Relaxed structures from a DFT study of these cases:
- tetrakis(dimethylamido)hafnium adsorbed on a full inhibitor layer of aniline (bound by aniline → C6H6N* + ½ H2; 3.5 per nm²) on W(110), with half a layer of O in threefold hollows (2×1)
- the reaction Hf(NMe2)4 → C8H23HfN4* + H* (by C-H scission, on the surface's metal atoms; Hf(NMe2)4 = tetrakis(dimethylamido)hafnium) at a full inhibitor layer of aniline (bound by aniline → C6H6N* + ½ H2; 3.5 per nm²) on W(110), with half a layer of O in threefold hollows (2×1)
- the reaction Hf(NMe2)4 → Hf(NMe2)3* + NMe2* (Hf(NMe2)4 = tetrakis(dimethylamido)hafnium) at a full inhibitor layer of aniline (bound by aniline → C6H6N* + ½ H2; 3.5 per nm²) on W(110), with half a layer of O in threefold hollows (2×1)
- tetrakis(dimethylamido)hafnium adsorbed on a full inhibitor layer of aniline (bound by aniline → C6H6N* + ½ H2; 3.5 per nm²), less one molecule per cell, on W(110), with half a layer of O in threefold hollows (2×1)
- the reaction Hf(NMe2)4 → C8H23HfN4* + H* (by C-H scission, on the surface's metal atoms; Hf(NMe2)4 = tetrakis(dimethylamido)hafnium) at a full inhibitor layer of aniline (bound by aniline → C6H6N* + ½ H2; 3.5 per nm²), less one molecule per cell, on W(110), with half a layer of O in threefold hollows (2×1)
- the reaction Hf(NMe2)4 → Hf(NMe2)3* + NMe2* (Hf(NMe2)4 = tetrakis(dimethylamido)hafnium) at a full inhibitor layer of aniline (bound by aniline → C6H6N* + ½ H2; 3.5 per nm²), less one molecule per cell, on W(110), with half a layer of O in threefold hollows (2×1)
- the reaction [C6H6N]* + Hf(NMe2)4 → NMe2* + [C6H6N]Hf(NMe2)3 (Hf(NMe2)4 = tetrakis(dimethylamido)hafnium) at a full inhibitor layer of aniline (bound by aniline → C6H6N* + ½ H2; 3.5 per nm²), less one molecule per cell, on W(110), with half a layer of O in threefold hollows (2×1)

They can include metastable forms and reference structures, such as a clean host or a free molecule. Learned potentials proposed many of the starting structures, and made any amorphous part.

A slab (C36H36N6O12W96), relaxed in r2SCAN+rVV10 with the first 48 atoms held:
186
Lattice="13.7798 0 0 -3.9889 12.308 0 0 0 27.5" pbc="T T F"
W 4.714 0.513 6
W 11.604 0.513 6
W 0.363 1.538 6
W 7.253 1.538 6
W 2.901 2.564 6
W 9.791 2.564 6
W 5.439 3.59 6
W 12.329 3.59 6
W 1.088 4.615 6
W 7.978 4.615 6
W 3.626 5.641 6
W 10.516 5.641 6
W -0.725 6.667 6
W 6.165 6.667 6
W 1.813 7.692 6
W 8.703 7.692 6
W -2.538 8.718 6
W 4.351 8.718 6
W 0 9.744 6
W 6.89 9.744 6
W 2.538 10.77 6
W 9.428 10.77 6
W -1.813 11.795 6
W 5.077 11.795 6
W 0 0 8.235
W 6.89 0 8.235
W 2.538 1.026 8.235
W 9.428 1.026 8.235
W 5.077 2.051 8.235
W 11.967 2.051 8.235
W 0.725 3.077 8.235
W 7.615 3.077 8.235
W 3.264 4.103 8.235
W 10.154 4.103 8.235
W -1.088 5.128 8.235
W 5.802 5.128 8.235
W 1.45 6.154 8.235
W 8.34 6.154 8.235
W 3.989 7.18 8.235
W 10.879 7.18 8.235
W -0.363 8.205 8.235
W 6.527 8.205 8.235
W 2.176 9.231 8.235
W 9.066 9.231 8.235
W -2.176 10.257 8.235
W 4.714 10.257 8.235
W 0.363 11.282 8.235
W 7.253 11.282 8.235
W 9.776 2.567 10.439
W 9.405 10.777 10.449
W 4.711 0.509 10.462
W 11.605 0.508 10.475
W 0.353 1.531 10.494
W 7.255 1.54 10.498
W 2.872 2.563 10.45
W 5.415 3.595 10.476
W 12.331 3.59 10.484
W 1.091 4.616 10.468
W 7.955 4.628 10.468
W 3.627 5.624 10.498
W 10.488 5.639 10.481
W -0.751 6.663 10.456
W 6.155 6.659 10.49
W 1.804 7.696 10.487
W 8.695 7.7 10.495
W -2.537 8.714 10.465
W 4.347 8.716 10.467
W -0.006 9.733 10.49
W 6.877 9.736 10.493
W 2.524 10.775 10.463
W -1.825 11.797 10.489
W 5.069 11.805 10.499
W 4.936 2.154 12.569
W 11.859 2.169 12.623
W 10.046 4.151 12.624
W 1.328 6.27 12.612
W -2.293 10.376 12.611
W 4.6 10.37 12.635
W 13.704 0.025 12.747
W 2.553 1.021 12.688
W 9.471 1.028 12.696
W 7.652 3.013 12.685
W -1.061 5.117 12.68
W -0.453 8.216 12.747
W 6.423 8.276 12.704
W 2.181 9.231 12.673
W 9.089 9.199 12.659
W 6.804 0.005 12.782
W 0.776 3.069 12.75
W 3.194 4.144 12.768
W 5.862 5.117 12.783
W 8.257 6.182 12.771
W 4.031 7.153 12.754
W 10.907 7.173 12.753
W 0.407 11.283 12.753
W 7.31 11.277 12.773
O 6.004 3.291 13.835
O 0.97 1.344 13.905
O 7.867 1.378 13.891
O -0.911 3.411 13.864
O 4.215 5.448 13.95
O 11.113 5.396 13.856
O 2.351 7.522 13.853
O 9.281 7.566 13.921
O 0.602 9.535 13.883
O 7.51 9.526 13.874
O -1.272 11.62 13.862
O 5.626 11.637 13.878
N -1.734 8.013 14.449
N 5.021 8.27 14.39
N 1.864 3.986 14.464
N 7.131 5.686 14.523
H 4.301 9.012 14.49
N 1.536 12.094 14.488
N 8.435 12.124 14.485
H 11.891 0.651 14.738
H 1.235 4.767 14.668
H -2.297 8.82 14.734
H 4.959 0.586 14.768
H 6.63 6.44 14.987
H 9.606 4.76 15.15
H 4.065 2.583 15.226
H 9.29 9.595 15.248
H 3.954 11.404 15.489
C 7.496 4.773 15.566
H 0.706 7.831 15.594
C 2.149 3.408 15.73
C 8.805 4.327 15.734
C -1.386 7.343 15.677
C 1.812 11.366 15.692
C 9.061 11.697 15.695
C 5.251 7.863 15.761
H 3.326 6.93 15.922
H 7.198 8.754 15.898
C 9.495 10.391 15.946
C 3.31 2.683 15.997
H 10.361 6.777 16.056
C 3.115 11.054 16.079
C -0.078 7.342 16.157
H -0.271 11.237 16.193
H 5.491 4.668 16.32
C 6.511 4.325 16.449
C 11.376 6.765 16.438
C 4.239 7.184 16.445
C 6.429 8.205 16.426
H 12.956 1.384 16.487
C 0.74 10.999 16.508
H 0.326 4.178 16.564
C 13.261 0.359 16.681
C 9.119 3.403 16.73
H 10.146 3.072 16.838
C 1.233 3.619 16.767
C 10.136 10.079 17.14
C 3.533 2.152 17.262
H 10.46 9.058 17.312
C 3.337 10.358 17.265
H 4.429 1.57 17.441
C 0.201 6.774 17.397
C 6.832 3.426 17.452
C 8.133 2.944 17.588
H 4.353 10.119 17.56
C 11.665 6.189 17.668
C 0.971 10.312 17.69
H 1.219 6.798 17.77
C 4.416 6.842 17.778
C 6.597 7.853 17.761
C 0.103 0.035 17.876
C 1.488 3.136 18.039
H 6.057 3.092 18.131
C 2.27 9.979 18.068
C -3.437 11.049 18.11
H 10.865 5.738 18.244
C -0.81 6.196 18.153
C 2.633 2.386 18.293
H 3.634 6.298 18.296
H 7.516 8.124 18.267
H 0.13 10.015 18.306
H 8.37 2.223 18.361
C 5.594 7.173 18.441
H 0.253 0.806 18.619
H 0.776 3.334 18.834
H 2.449 9.433 18.987
H -2.94 10.798 19.04
H -0.585 5.753 19.117
H 2.822 1.989 19.283
H 5.73 6.897 19.479

A slab (C44H60HfN10O12W96), relaxed in r2SCAN+rVV10 with the first 48 atoms held:
223
Lattice="13.7798 0 0 -3.9889 12.308 0 0 0 32.5" pbc="T T F"
W 4.714 0.513 6
W 11.604 0.513 6
W 0.363 1.538 6
W 7.253 1.538 6
W 2.901 2.564 6
W 9.791 2.564 6
W 5.439 3.59 6
W 12.329 3.59 6
W 1.088 4.615 6
W 7.978 4.615 6
W 3.626 5.641 6
W 10.516 5.641 6
W -0.725 6.667 6
W 6.165 6.667 6
W 1.813 7.692 6
W 8.703 7.692 6
W -2.538 8.718 6
W 4.351 8.718 6
W 0 9.744 6
W 6.89 9.744 6
W 2.538 10.77 6
W 9.428 10.77 6
W -1.813 11.795 6
W 5.077 11.795 6
W 0 0 8.235
W 6.89 0 8.235
W 2.538 1.026 8.235
W 9.428 1.026 8.235
W 5.077 2.051 8.235
W 11.967 2.051 8.235
W 0.725 3.077 8.235
W 7.615 3.077 8.235
W 3.264 4.103 8.235
W 10.154 4.103 8.235
W -1.088 5.128 8.235
W 5.802 5.128 8.235
W 1.45 6.154 8.235
W 8.34 6.154 8.235
W 3.989 7.18 8.235
W 10.879 7.18 8.235
W -0.363 8.205 8.235
W 6.527 8.205 8.235
W 2.176 9.231 8.235
W 9.066 9.231 8.235
W -2.176 10.257 8.235
W 4.714 10.257 8.235
W 0.363 11.282 8.235
W 7.253 11.282 8.235
W 4.715 0.516 10.474
W 11.6 0.513 10.463
W 0.357 1.527 10.487
W 7.245 1.532 10.489
W 2.879 2.566 10.458
W 9.768 2.564 10.453
W 5.428 3.596 10.49
W 12.319 3.594 10.485
W 1.089 4.613 10.471
W 7.976 4.616 10.468
W 3.617 5.632 10.492
W 10.508 5.63 10.487
W -0.747 6.667 10.455
W 6.14 6.668 10.457
W 1.8 7.698 10.487
W 8.69 7.692 10.477
W -2.537 8.719 10.474
W 4.354 8.718 10.47
W -0.016 9.743 10.5
W 6.886 9.735 10.493
W 2.514 10.771 10.452
W 9.407 10.771 10.464
W -1.817 11.805 10.489
W 5.066 11.799 10.486
W 4.952 2.18 12.622
W 11.849 2.165 12.607
W 1.327 6.276 12.613
W 8.217 6.287 12.602
W -2.279 10.368 12.632
W 4.589 10.379 12.614
W 6.817 0.022 12.729
W 13.682 0.073 12.74
W 2.567 1.007 12.694
W 9.445 1.029 12.681
W 10.06 4.128 12.748
W -1.064 5.117 12.68
W 5.821 5.125 12.682
W 10.923 7.142 12.748
W 2.188 9.219 12.666
W 9.075 9.22 12.686
W 7.289 11.287 12.749
W 0.769 3.044 12.754
W 7.656 3.062 12.751
W 3.182 4.127 12.752
W 4.033 7.176 12.753
W -0.457 8.217 12.761
W 6.45 8.238 12.759
W 0.413 11.278 12.782
O 1.004 1.334 13.931
O 7.863 1.34 13.899
O -0.903 3.406 13.867
O 5.994 3.41 13.882
O 4.245 5.439 13.903
O 11.131 5.415 13.898
O 2.363 7.518 13.876
O 9.262 7.476 13.881
O 0.606 9.519 13.915
O 7.494 9.555 13.91
H 10.194 10.106 13.918
O -1.246 11.599 13.91
O 5.616 11.623 13.864
N 1.854 3.977 14.442
N 8.772 3.997 14.477
N -1.735 7.985 14.495
N 5.153 8.03 14.464
N 1.586 12.109 14.513
N 8.385 12.172 14.486
H 1.187 4.736 14.624
H 8.111 4.759 14.646
H 11.721 0.616 14.711
H 4.578 8.83 14.741
H 5.12 0.676 14.776
H -2.376 8.734 14.761
H 11.099 2.844 15.275
H 2.267 9.561 15.348
H 0.672 7.177 15.405
H 4.267 3.764 15.64
H 7.605 7.777 15.564
H -3.044 11.419 15.556
C 2.349 11.703 15.64
C 2.143 3.44 15.735
C -1.462 7.234 15.671
C 5.498 7.369 15.69
C 8.599 11.455 15.7
C 9.119 3.518 15.761
H -0.856 11.959 15.944
C -0.164 6.843 16.01
H 0.04 9.945 15.951
C 2.659 10.367 15.95
C 10.355 2.936 16.055
H 0.076 3.027 16.115
H 3.464 6.83 16.085
C 9.875 11.072 16.114
H 6.641 1.437 16.236
H 10.249 7.154 16.219
C 6.812 7.335 16.155
H 6.5 11.395 16.154
C 3.437 3.443 16.258
C 6.838 0.399 16.482
C 1.072 3.041 16.543
C 4.476 6.83 16.477
C 11.256 6.867 16.505
C 7.492 11.092 16.475
H 7.251 4.177 16.593
C 8.212 3.722 16.811
C 0.079 9.95 17.042
C -0.762 12.149 17.015
C 0.058 6.065 17.145
C 3.447 10.063 17.059
H 3.96 0.631 17.189
C 10.028 10.244 17.222
H 3.666 9.025 17.281
H 2.269 0.184 17.408
C 10.67 2.565 17.357
H 1.07 5.758 17.391
C 7.09 6.792 17.405
H 0.439 9.059 17.549
H -2.763 9.904 17.51
C 7.644 0.086 17.564
H 11.637 2.115 17.556
C 3.639 3.126 17.599
C 11.484 6.087 17.629
C 7.655 10.286 17.591
C 4.76 6.306 17.73
N -0.326 10.951 17.731
H 8.116 6.777 17.758
C 1.284 2.728 17.877
C -1.005 5.671 17.948
C 3.957 11.069 17.866
H 4.645 3.173 18.005
C 8.92 9.83 17.951
C 8.549 3.389 18.114
H 6.782 9.963 18.146
H 8.05 0.889 18.164
H 10.644 5.762 18.234
C 6.07 6.288 18.202
H 3.957 5.893 18.33
C 2.567 2.791 18.418
C 9.78 2.801 18.398
H 0.44 2.45 18.5
H 4.589 10.83 18.714
H -0.832 5.037 18.811
H 9.039 9.148 18.785
H 7.839 3.586 18.912
H 6.293 5.877 19.181
H 10.04 2.532 19.416
H 2.73 2.567 19.466
H 0.719 7.581 19.455
H -0.872 8.329 19.551
H 9.87 11.79 19.638
H 2.072 11.95 19.608
H 1.564 0.43 19.682
H 5.926 1.391 19.676
Hf -0.393 10.982 19.948
C 0.056 8.153 20.116
C 5.774 0.476 20.264
C -3.04 12.032 20.26
N 0.668 9.402 20.542
H 2.65 8.693 20.579
N -2.275 10.839 20.601
N 4.398 0.342 20.709
H 9.833 9.582 20.859
H -0.209 7.512 20.968
H 6.482 0.484 21.105
H 0.608 0.256 21.159
H 4.15 2.386 21.158
C 1.926 9.207 21.226
C -3.035 9.891 21.384
H 2.352 10.166 21.521
C 3.99 1.396 21.606
H -2.438 9.002 21.59
H 2.932 1.299 21.856
H 1.798 8.598 22.131
H -3.341 10.327 22.345
H 4.565 1.367 22.541

A slab (C44H60HfN10O12W96), relaxed in r2SCAN+rVV10 with the first 48 atoms held:
223
Lattice="13.7798 0 0 -3.9889 12.308 0 0 0 32.5" pbc="T T F"
W 4.714 0.513 6
W 11.604 0.513 6
W 0.363 1.538 6
W 7.253 1.538 6
W 2.901 2.564 6
W 9.791 2.564 6
W 5.439 3.59 6
W 12.329 3.59 6
W 1.088 4.615 6
W 7.978 4.615 6
W 3.626 5.641 6
W 10.516 5.641 6
W -0.725 6.667 6
W 6.165 6.667 6
W 1.813 7.692 6
W 8.703 7.692 6
W -2.538 8.718 6
W 4.351 8.718 6
W 0 9.744 6
W 6.89 9.744 6
W 2.538 10.77 6
W 9.428 10.77 6
W -1.813 11.795 6
W 5.077 11.795 6
W 0 0 8.235
W 6.89 0 8.235
W 2.538 1.026 8.235
W 9.428 1.026 8.235
W 5.077 2.051 8.235
W 11.967 2.051 8.235
W 0.725 3.077 8.235
W 7.615 3.077 8.235
W 3.264 4.103 8.235
W 10.154 4.103 8.235
W -1.088 5.128 8.235
W 5.802 5.128 8.235
W 1.45 6.154 8.235
W 8.34 6.154 8.235
W 3.989 7.18 8.235
W 10.879 7.18 8.235
W -0.363 8.205 8.235
W 6.527 8.205 8.235
W 2.176 9.231 8.235
W 9.066 9.231 8.235
W -2.176 10.257 8.235
W 4.714 10.257 8.235
W 0.363 11.282 8.235
W 7.253 11.282 8.235
W 4.714 0.517 10.474
W 11.6 0.514 10.465
W 0.357 1.525 10.489
W 7.244 1.535 10.489
W 2.877 2.563 10.461
W 9.768 2.566 10.456
W 5.428 3.596 10.49
W 12.319 3.594 10.488
W 1.086 4.613 10.472
W 7.975 4.619 10.47
W 3.615 5.63 10.492
W 10.506 5.632 10.49
W -0.748 6.666 10.456
W 6.14 6.669 10.459
W 1.8 7.698 10.487
W 8.692 7.697 10.48
W -2.536 8.719 10.47
W 4.353 8.718 10.47
W -0.012 9.742 10.494
W 6.883 9.736 10.491
W 2.514 10.772 10.45
W 9.406 10.773 10.464
W -1.816 11.802 10.492
W 5.065 11.8 10.485
W 4.948 2.182 12.623
W 11.847 2.164 12.609
W 1.325 6.276 12.611
W 8.215 6.289 12.609
W -2.269 10.375 12.62
W 4.585 10.381 12.611
W 6.815 0.028 12.722
W 2.564 1.013 12.698
W 9.439 1.03 12.681
W 10.058 4.132 12.748
W -1.068 5.122 12.682
W 5.817 5.123 12.683
W 2.187 9.22 12.661
W 9.062 9.216 12.675
W 7.275 11.286 12.746
W 13.674 0.072 12.753
W 0.761 3.035 12.761
W 7.655 3.065 12.752
W 3.176 4.126 12.753
W 4.029 7.174 12.754
W 10.923 7.157 12.751
W -0.462 8.226 12.758
W 6.444 8.234 12.757
W 0.417 11.278 12.782
H 10.08 10.482 13.772
O 1.003 1.333 13.942
O 7.86 1.342 13.9
O -0.91 3.409 13.87
O 5.991 3.409 13.883
O 4.24 5.434 13.904
O 11.126 5.423 13.898
O 2.359 7.518 13.876
O 9.262 7.495 13.881
O 0.609 9.524 13.915
O 7.495 9.553 13.905
O -1.243 11.599 13.906
O 5.608 11.623 13.867
N 1.845 3.971 14.442
N 8.767 4.004 14.477
N -1.738 7.999 14.499
N 5.152 8.018 14.464
N 1.578 12.123 14.507
N 8.363 12.186 14.486
H 1.186 4.736 14.632
H 8.106 4.768 14.644
H 11.686 0.62 14.708
H 4.595 8.831 14.738
H 5.101 0.683 14.776
H -2.374 8.751 14.769
H 11.08 2.822 15.267
H 2.368 9.588 15.265
H 0.661 7.15 15.389
H 7.592 7.801 15.591
H -3.041 11.513 15.561
C 2.355 11.722 15.621
C 2.13 3.413 15.73
H 4.247 3.776 15.655
C -1.467 7.242 15.673
C 5.492 7.361 15.694
C 8.599 11.478 15.702
C 9.113 3.526 15.762
C 2.731 10.394 15.885
C -0.173 6.829 16.002
H 0.067 9.814 15.954
C 10.341 2.925 16.05
H 0.068 2.954 16.084
H 3.462 6.789 16.064
C 9.888 11.139 16.116
H -0.817 11.827 16.093
H 10.246 7.191 16.238
C 6.799 7.354 16.178
H 6.504 11.35 16.155
H 6.555 1.448 16.28
C 3.42 3.426 16.261
C 6.8 0.412 16.494
C 1.06 2.976 16.52
C 4.468 6.81 16.47
C 11.252 6.89 16.516
C 7.504 11.083 16.479
H 7.262 4.221 16.605
C 8.216 3.748 16.817
C 0.246 9.806 17.032
C 3.557 10.095 16.967
C 0.048 6.052 17.137
H 3.838 9.063 17.145
C 10.068 10.331 17.234
C -0.619 11.995 17.154
H 4.084 0.505 17.261
C 10.657 2.547 17.35
H 1.056 5.722 17.37
C 7.067 6.836 17.441
H 11.617 2.079 17.543
H 0.673 8.91 17.475
H -2.708 10.032 17.521
C 7.621 0.102 17.565
C 3.619 3.079 17.595
C 11.478 6.111 17.64
C 7.697 10.296 17.603
C 4.742 6.305 17.734
H -1.538 12.283 17.665
C 1.271 2.627 17.846
H 8.087 6.847 17.811
N -0.059 10.798 17.783
C 4.014 11.095 17.811
H 4.621 3.14 18.008
C -1.014 5.677 17.951
C 8.976 9.891 17.972
C 8.555 3.408 18.118
H 8.003 0.905 18.182
C 6.044 6.323 18.229
H 6.836 9.95 18.164
H 10.638 5.797 18.251
H 3.939 5.88 18.325
C 2.548 2.702 18.397
C 9.776 2.795 18.395
H 0.431 2.312 18.456
H 4.673 10.86 18.639
H -0.845 5.035 18.808
H 9.117 9.235 18.823
H 7.855 3.621 18.92
H 1.92 7.594 19.138
H 6.257 5.935 19.219
H 2.545 9.235 19.337
H 2.7 2.462 19.444
H 10.038 2.524 19.412
H 6.199 1.468 19.471
H 4.489 1.081 19.639
C 2.048 8.408 19.865
H -2.164 9.591 19.932
Hf 0.355 10.735 19.957
H -3.281 10.948 20.041
C 5.459 1.042 20.159
N 0.771 8.836 20.42
H -0.135 6.934 20.451
N 1.806 11.985 20.526
H 3.89 12.282 20.529
H 2.739 8.061 20.645
C -2.469 10.435 20.567
N -1.348 11.328 20.819
H 5.378 1.696 21.038
H 1.483 0.757 21.111
C 0.082 7.775 21.122
C 3.094 11.878 21.168
H 3.326 10.834 21.384
H -0.862 8.138 21.53
H -2.869 10.014 21.499
C 2.259 0.165 21.614
H 3.12 0.81 21.796
H 0.687 7.394 21.955
H 7.101 0.127 22.115
H -2.132 12.163 22.587

A slab (C36H36N6O12W96), relaxed in r2SCAN+rVV10 with the first 48 atoms held:
186
Lattice="13.7798 0 0 -3.9889 12.308 0 0 0 27.5" pbc="T T F"
W 4.714 0.513 6
W 11.604 0.513 6
W 0.363 1.538 6
W 7.253 1.538 6
W 2.901 2.564 6
W 9.791 2.564 6
W 5.439 3.59 6
W 12.329 3.59 6
W 1.088 4.615 6
W 7.978 4.615 6
W 3.626 5.641 6
W 10.516 5.641 6
W -0.725 6.667 6
W 6.165 6.667 6
W 1.813 7.692 6
W 8.703 7.692 6
W -2.538 8.718 6
W 4.351 8.718 6
W 0 9.744 6
W 6.89 9.744 6
W 2.538 10.77 6
W 9.428 10.77 6
W -1.813 11.795 6
W 5.077 11.795 6
W 0 0 8.235
W 6.89 0 8.235
W 2.538 1.026 8.235
W 9.428 1.026 8.235
W 5.077 2.051 8.235
W 11.967 2.051 8.235
W 0.725 3.077 8.235
W 7.615 3.077 8.235
W 3.264 4.103 8.235
W 10.154 4.103 8.235
W -1.088 5.128 8.235
W 5.802 5.128 8.235
W 1.45 6.154 8.235
W 8.34 6.154 8.235
W 3.989 7.18 8.235
W 10.879 7.18 8.235
W -0.363 8.205 8.235
W 6.527 8.205 8.235
W 2.176 9.231 8.235
W 9.066 9.231 8.235
W -2.176 10.257 8.235
W 4.714 10.257 8.235
W 0.363 11.282 8.235
W 7.253 11.282 8.235
W 4.717 0.511 10.476
W 11.604 0.513 10.468
W 0.357 1.527 10.49
W 7.247 1.529 10.492
W 2.88 2.562 10.457
W 9.768 2.563 10.451
W 5.427 3.595 10.488
W 12.318 3.594 10.484
W 1.09 4.614 10.466
W 7.975 4.619 10.466
W 3.618 5.631 10.49
W 10.506 5.632 10.488
W -0.749 6.665 10.451
W 6.141 6.668 10.458
W 1.8 7.699 10.487
W 8.689 7.699 10.491
W -2.538 8.72 10.469
W 4.352 8.718 10.471
W -0.008 9.739 10.495
W 6.881 9.734 10.493
W 2.516 10.77 10.459
W 9.404 10.77 10.455
W -1.821 11.8 10.491
W 5.065 11.8 10.491
W 4.961 2.168 12.614
W 11.847 2.17 12.603
W 1.33 6.265 12.606
W 8.217 6.277 12.62
W -2.295 10.377 12.61
W 4.597 10.374 12.619
W 2.57 1.013 12.69
W 9.453 1.024 12.687
W 0.773 3.062 12.746
W 7.661 3.065 12.738
W 10.068 4.129 12.733
W -1.063 5.118 12.679
W 5.82 5.121 12.682
W 10.919 7.167 12.745
W 2.194 9.218 12.677
W 9.088 9.227 12.686
W 7.295 11.272 12.748
W 6.812 0.023 12.759
W 13.693 0.018 12.753
W 3.174 4.12 12.756
W 4.033 7.172 12.755
W -0.459 8.209 12.751
W 6.44 8.223 12.761
W 0.433 11.279 12.788
O 0.973 1.324 13.886
O 7.869 1.355 13.895
O -0.897 3.411 13.859
O 6 3.415 13.863
O 4.238 5.427 13.89
O 11.126 5.424 13.879
O 2.355 7.513 13.864
O 9.251 7.522 13.866
O 0.576 9.512 13.878
O 7.499 9.543 13.894
O -1.26 11.614 13.866
O 5.618 11.624 13.864
N 8.768 4.007 14.443
N 1.896 3.891 14.479
N -1.734 7.98 14.477
N 5.149 8.007 14.47
N 1.584 12.074 14.523
N 8.417 12.125 14.469
H 8.105 4.763 14.643
H 11.789 0.58 14.752
H 1.282 4.648 14.788
H -2.323 8.754 14.79
H 4.583 8.802 14.78
H 5.084 0.596 14.861
H 11.158 2.981 15.246
H 4.358 3.295 15.427
H 0.705 7.24 15.385
H -2.917 11.394 15.372
H 1.787 9.488 15.479
C 2.225 3.119 15.642
C -1.429 7.197 15.638
H 7.588 7.904 15.612
C 2.337 11.564 15.642
C 9.121 3.483 15.719
C 5.525 7.305 15.673
C 8.729 11.39 15.657
C 3.548 2.841 15.984
C 10.384 2.963 16.002
H 3.534 6.594 16.015
C -0.12 6.84 15.96
C 2.397 10.21 15.993
C 10.039 11.027 15.971
H 7.019 1.224 16.154
H 0.164 2.845 16.159
H 10.285 7.034 16.183
C 6.833 7.351 16.154
H 6.669 11.309 16.263
C 7.042 0.174 16.419
C 1.189 2.621 16.436
C 4.544 6.634 16.406
C 11.301 6.762 16.45
H 7.194 3.973 16.533
C 7.688 11.028 16.515
C 8.177 3.565 16.748
C 3.826 2.027 17.081
C 0.128 6.014 17.055
C 3.18 9.793 17.066
C 10.295 10.259 17.105
H 4.858 1.815 17.342
C 10.69 2.519 17.284
H 1.15 5.738 17.297
H 3.196 8.742 17.327
H -2.462 9.983 17.34
C 7.148 6.738 17.364
C 1.474 1.813 17.526
H 11.68 2.124 17.485
C 11.556 5.943 17.539
C 3.829 12.057 17.487
C 4.867 6.021 17.608
C 7.954 10.277 17.65
H 8.165 6.793 17.736
C 2.793 1.499 17.845
C -0.921 5.552 17.837
C 3.911 10.708 17.81
C 9.256 9.873 17.941
C 8.499 3.153 18.032
H 8.374 0.482 18.056
H 0.661 1.403 18.116
H 10.729 5.578 18.138
C 6.17 6.076 18.094
H 4.099 5.492 18.162
C 9.758 2.622 18.308
H 7.135 9.98 18.294
H 4.518 10.376 18.644
H 3.012 0.852 18.686
H -0.727 4.894 18.676
H 7.758 3.236 18.818
H 9.458 9.272 18.82
H 6.42 5.602 19.036
H 10.007 2.295 19.31
